With r²SCAN+rVV10, we obtain for a neutral Cd atom on Ga's site in bare GaAs(111)B-(2×2) (1.66 nm² cell) (remark: this method missed its lab check) an E_seg (layer 6 → layer 2), negative if favorable of -0.15 eV and a ΔE_seg (L6 → L4), <0 favourable of -0.09 eV.
Calculations on a neutral Zn atom on Ga's site in H-covered GaN(000-1) surface (H on three top atoms in four, 1.05 nm² cell) with RPBE//r²SCAN+rVV10 (remark: r2SCAN+rVV10 missed its lab check; may include the trapping of the dopant's carrier; the polar slab has an unscreened field) yield an E_seg (layer 6 → layer 2), negative if favorable of -0.27 eV and a ΔE_seg (L6 → L4), <0 favourable of 0.03 eV.